Ti₆FeCo₃Zn₂ (I4mm, #107) / PBEsol (remark: doubtful: the cell and its end members may not have kept one structure) / formation energy referenced to the P4/mmm phases of Ti₃Fe₂Zn and Ti₃Co₂Zn 1.130 meV per atom